At the r²SCAN+U level, Ag2CaCrF8 [P2/m] shows a pressure derivative of the band gap of -16.1 meV/GPa, a calculated volumetric deformation potential of the energy gap of 0.30 eV, a calculated derivative of the smallest direct gap with respect to ln V of 0.59 eV, a logarithmic derivative of the magnetic moment with respect to volume of 0.05 and a bulk modulus of 18.4 GPa.

According to r2SCAN meta-GGA, CoHfLiSn [F-43m] has a density of states effective mass for electrons of 6.7 m₀, a N_c at room temperature of 4.4e+20 cm⁻³, a gap to the next-higher conduction band of 1.08 eV, a hole effective mass of 1.3 m₀, a hole density-of-states effective mass of 5.3 m₀ and a hole effective density of states (Nv) at room temperature of 3e+20 cm⁻³.